{"formula": "a-GeTeS (atomic ratio Ge:Te:S = 10:83:7)", "xc": "r2SCAN+rVV10", "remark": "a learned potential made the glass", "harmonic phonon specific heat at 500 K [J/g·K]": 0.213, "harmonic phonon specific heat at 600 K [J/g·K]": 0.214}
{"formula": "a-Zr₂₅.₂La₇.₃Ti₂.₁O₆₅.₅", "xc": "r2SCAN+rVV10", "remark": "a learned potential made the glass", "harmonic phonon specific heat at 500 K [J/g·K]": 0.505, "harmonic phonon specific heat at 600 K [J/g·K]": 0.520}